At the r2SCAN ΔSCF on r2SCAN+rVV10 geometries level, a surface Ru atom (bonded to 6 Al and 4 Ru, and to 2 Cl of the adsorbate; 0.1 Å above the adsorbate-free surface's top heavy atom) beside reacted Si2Cl6 (split into Cl3Si2 (on Ru) and 3 × Cl (on Al and Ru)) on RuAl(110) (clean surface) (coverage 1.00 per nm²) (remark: its lab check passed, but had no case like this; its calibration, in a metal, may not carry over; other products may be lower) shows a Ru 3d5/2 binding energy (referenced to the Fermi level, calibrated to one measured line) of 278.98 eV.
At the RPBE ΔSCF on r2SCAN+rVV10 geometries level, a surface Ru atom (bonded to 9 Ru, and to C of the adsorbate; level with the adsorbate-free surface's top heavy atom; one of 6 alike) beside reacted InMe3 (split into CH3In (on Ru) and 2 × CH3 (on Ru)) on bare Ru(0001) (coverage 0.99 per nm²) (remark: its lab check passed, but had no case like this; other products may be lower) shows a Ru 3d5/2 binding energy (referenced to the Fermi level, calibrated to one measured line) of 279.78 eV and a binding energy offset of the ruthenium 3d5/2 photoemission peak from the substrate's own peak of -0.22 eV.